Calculated properties

When GaAlAsSb (P3m1, no. 156) (under uniaxial strain of +0.5% in the [11̄00] direction) is calculated with GGA-PBE, the energy relative to the unstrained cell is 0.103 meV/atom and the uniaxial stress, positive in tension is 0.325 GPa.
We ran PET-OMAD-S+D3(BJ) (machine-learned potential) on ScCu₂InO₄ (P3̄m1, no. 164) (-2% biaxial strain parallel to (0001)) and found that its energy relative to the unstrained cell is 6.987 meV/atom and its mean in-plane stress, positive in tension is -4.469 GPa.
When BiSb₃SeTe₅ (R3m, no. 160) (+2% biaxial strain parallel to (0001)) is calculated with MACE-MPA-0+D3(BJ) (machine-learned potential), the energy relative to the unstrained cell is 4.150 meV/atom and the mean in-plane stress, positive in tension is 1.051 GPa.
When BaSr2Sn3O9 (P4/mmm) (+2.4% uniaxial strain along [110], other dimensions held) is calculated with PET-OMAD-S (machine-learned potential), the energy relative to the unstrained cell is 6.293 meV/atom and the uniaxial stress, positive in tension is 6.031 GPa.